Simulation summary

Formula	Case	Theory	Average κL at room temperature (HSE06, BTE) [W m-1 K-1]	HSE06-BTE phonon thermal conductivity at room temperature, minimised over all directions [W m-1 K-1]	max/min LTC anisotropy at room temperature (DFT-HSE06 + BTE)	Mode-averaged relative phonon linewidth ⟨Γ/ω⟩ (HSE06 + BTE, 300 K) [%]	off-diagonal fraction κOD/κL at room temperature from phonon Boltzmann transport at the HSE06 level [%]
stannite CuZn2InS4	temperature: 300	Boltzmann equation in the hybrid HSE06	13.52	13.46	1.01	1.94	1.06